According to PBEsol + Boltzmann transport, O-covered fcc Cu(100), 7.8 O atoms nm⁻², random deposition followed by annealing (sample-averaged (N = 2), 102 Å² surface area per cell) (remark: the same calculation in r2SCAN missed its lab check) has a drift-momentum loss fraction 1 − p on electron scattering (specular = 0) of 0.766 and a slope of film resistivity versus inverse thickness per surface, thick-film limit of 8.78 μΩ cm nm.
At the ωB97M-V//r2SCAN+rVV10 level, HCOOH/m-HfO2(-111) (clean surface) (coverage 0.76 per nm², reacted: split into CHO2 (on Hf) and H (on O), 1 O-H bond opened) (remark: other products may be lower) shows an adsorption energy with surface reaction, referenced to the gas-phase molecule (exothermic negative) of -3.00 eV.